First-principles data

DFT (PBEsol) run on Sr2SnO2S2 (C2/m), selenium incorporated on the sulfur sublattice (Se_S), 1-in-8 replacement finished: calculated widest gap in the density of states around E_F = 2.157 eV, calculated electronic gap between occupied and empty levels = 2.157 eV
HSE06+D3(BJ) run on Hf2Se3Te (Pm), antimony incorporated on the selenium sublattice (Sb_Se) (site 2 of 3), 1-in-12 replacement finished: calculated electronic gap between occupied and empty levels = 0.000 eV